We ran RPBE + transition-state theory with r2SCAN vibrations on the Si adatom on the Si-terminated (001) surface of MnP-type PdSi (ideal cut, lowest-energy termination) (remark: the same calculation in r2SCAN missed its lab check on pure metals' adatoms; its lowest form is Si vacancy plus 2 × Si adatom; a lower path may exist; a lower form of the defect may exist; may depend on the cell's size; this ideal face wouldn't be stable in equilibrium; an unusually large prefactor, for which the harmonic approximation is untested) and found that its log10[Dd (cm²/s)] along [010] at T = 300 °C is -9.1.